First-principles data

Compound; Case; Method; Remark; ΔΔE_ads vs. clean surface (positive = weaker binding) [eV]
CH3CHOH on Ru(0001) at an initial Cp coverage of 1.9 nm⁻²; surface cell area 1.59 nm²; optB88-vdW//rev-vdW-DF2; "the same calculation in rev-vdW-DF2 missed its lab check on clean surfaces; the clean surface's cell may differ in width"; 0.14
MoH2Cp2 adsorbed on Mo(321) precovered with 6.6 CO per nm²; 1.67 nm² cell; optB88-vdW//rev-vdW-DF2; "the same calculation in rev-vdW-DF2 missed its lab check on clean surfaces; an adsorbate's ring lies on the surface, and has nearly left its metal; it may split as it lands"; 0.82
RhCp(CO)2 adsorbed on Rh(211) precovered with 1.7 (Cp) per nm²; surface cell area 1.78 nm²; rev-vdW-DF2; "this method missed its lab check on clean surfaces; the layer rearranges into a higher form than its reference, and a lower one may exist; an adsorbate's ring lies on the surface, and has nearly left its metal; a bond is so stretched that an adsorbate may be little more than its pieces; it may split as it lands; the search may have missed a lower arrangement of the layer"; 0.63
Ni(tmeda)Cl2 adsorbed on Ni/Si-terminated NiSi(111) precovered with 2.6 N(CH3)2 per nm²; 1.54 nm² cell, tmeda: tetramethylethylenediamine; RPBE//rev-vdW-DF2; "the same calculation in rev-vdW-DF2 missed its lab check on clean surfaces; an adsorbed state may be short-lived; it may split as it lands; may be bound too weakly, as this method favours another spin; it binds differently on the clean surface"; 1.40
Co(iPr-dad)2 adsorbed on Co/Si-terminated CoSi(100) precovered with 5.1 Cl per nm²; 1.56 nm² cell, iPr-dad: 1,4-diisopropyl-1,4-diazabutadiene; rev-vdW-DF2; "this method missed its lab check on clean surfaces; it binds differently on the clean surface"; 0.26
H2O adsorbed on a (111) iridium surface already carrying 1.9 ethylcyclopentadienyl ligands per square nanometer; surface cell area 1.61 nm²; optB88-vdW//rev-vdW-DF2; "the same calculation in rev-vdW-DF2 missed its lab check on clean surfaces; the clean surface's cell may differ in width; it binds differently on the clean surface"; -0.02